Computed values

* IrSi (iridium monosilicide) in Pnma, point defect V(Ir): RPBE + transition-state theory with r2SCAN vibrations (remark: the same calculation in r2SCAN missed its lab check on diffusion in compounds; the perfect crystal would probably distort at 0 K; a lower path may exist; the crystal distorts easily, so it may depend on the cell; an unusually small prefactor, for which the harmonic approximation is untested) log10 of the defect diffusion coefficient along the b axis in cm²/s at 300 °C -27.2
* lanthanum adatom on the Si termination of ThSi2-type LaSi2(101), terminating atoms displaced, lowest energy found at the periodicity of the truncated bulk: r2SCAN + transition-state theory with r2SCAN vibrations (remark: this method missed its lab check on pure metals' adatoms; its lowest form is La on Si's site plus Si adatom; a lower path may exist; uses lower magnetic states in which it wasn't relaxed; this form of the face wouldn't be stable in equilibrium) log₁₀(D_⊥ / cm² s⁻¹) of the defect at 300 °C, perpendicular to [010] -12.1, log10 [δ_sD_s (cm³/s)] across [010], 100 °C, stoichiometric compound -41.0, log10 [δ_sD_s (cm³/s)] across [010], 300 °C, stoichiometric compound -30.1, log10 [δ_sD_s (cm³/s)] across [010], 400 °C, stoichiometric compound -27.1
* Ir adatom on the (210) surface of fcc Ir, ideal truncation of the bulk crystal: PBEsol + transition-state theory with r2SCAN vibrations (remark: the same calculation in r2SCAN missed its lab check; this ideal face wouldn't be stable in equilibrium) lg D_defect (D in cm²/s, 300 °C, along [001]) -16.2
* Ti adatom on a C54 TiSi2(011) slab terminated by Si atoms, top atoms shifted to the lowest form found in the cut's own cell, with a the shortest axis and c the longest: RPBE + transition-state theory with r2SCAN vibrations (remark: the same calculation in r2SCAN missed its lab check on pure metals' adatoms; its lowest form is Si vacancy plus Si adatom plus Ti adatom; a lower path may exist; a lower form of the defect may exist; uses lower magnetic states in which it wasn't relaxed; this form of the face wouldn't be stable in equilibrium) lg D_defect (D in cm²/s, 300 °C, along [-100]) -12.7, decimal logarithm of the thickness-weighted surface mass diffusivity δD in cm³/s at 100 °C, [-100] direction, in the stoichiometric crystal -32.2, decimal logarithm of the thickness-weighted surface mass diffusivity δD in cm³/s at 300 °C, [-100] direction, in the stoichiometric crystal -24.3, decimal logarithm of the thickness-weighted surface mass diffusivity δD in cm³/s at 400 °C, [-100] direction, in the stoichiometric crystal -22.1
* silicon adatom on the Pd termination of Fe2P-type Pd2Si(11-20), unreconstructed surface, lowest-energy termination: PBEsol + transition-state theory with r2SCAN vibrations (remark: the same calculation in r2SCAN missed its lab check on pure metals' adatoms; the vibrations may not be converged with the k-points; a lower path may exist; no saddle was resolved above the path's highest minimum; the saddle point is unconfirmed; this ideal face wouldn't be stable in equilibrium; the crystal distorts easily, so it may depend on the cell; may be far off, as the crystal is nearly unstable; an unusually large prefactor, for which the harmonic approximation is untested) lg D_defect (D in cm²/s, 300 °C, along [001]) -7.1, decimal logarithm of the thickness-weighted surface mass diffusivity δD in cm³/s at 100 °C, [001] direction, in the stoichiometric crystal -32.2, decimal logarithm of the thickness-weighted surface mass diffusivity δD in cm³/s at 300 °C, [001] direction, in the stoichiometric crystal -25.3, decimal logarithm of the thickness-weighted surface mass diffusivity δD in cm³/s at 400 °C, [001] direction, in the stoichiometric crystal -23.5